Computed values

Compound & Case & Functional & Result \\
\hline
TS of the ligand exchange GaH(CH₃)₂(g) + AlH₃(g) → GaH₂(CH₃)(g) + AlH₂(CH₃)(g) & singlet path, step 2 of 2 & ωB97X-D3(BJ) & distance between the Al and C atoms that become bonded in the reaction 1.97 Å; Mayer bond index of the Al-C bond that the reaction creates 1.00 \\
reactant complex of the gas-phase ligand exchange Ti(CH3)Cl3 + Al(N(CH3)2)3 → Ti(N(CH3)2)Cl3 + Al(N(CH3)2)2(CH3) & singlet & ωB97X-D3(BJ) & distance between the Al and C atoms that become bonded in the reaction 3.84 Å; Mayer bond index of the Al-C bond that the reaction creates 0.00 \\
product adduct in the gas-phase ligand-exchange reaction of AlH(CH₃)₂ with TiCl₄ to give AlH(CH₃)Cl and Ti(CH₃)Cl₃ & singlet & ωB97X-D3(BJ) & Al–C distance (bond broken in the reaction) 3.76 Å; Mayer bond order for the aluminum–carbon bond that undergoes cleavage in the reaction 0.00; Ti–Cl distance (bond broken in the reaction) 2.72 Å; Mayer bond order for the titanium–chlorine bond that undergoes cleavage in the reaction 0.35; distance between the Al and Cl atoms that become bonded in the reaction 2.17 Å; Mayer bond index of the Al-Cl bond that the reaction creates 0.89 \\